Q: What does GGA-PBE give for TiTaNbAl9 in Cm (remark: doubtful: it includes the strain energy of another functional's geometry)?
A: The mixing enthalpy with respect to C2/m TiNb₂Al₉ and C2/m TiTa₂Al₉ is -0.296 meV atom⁻¹.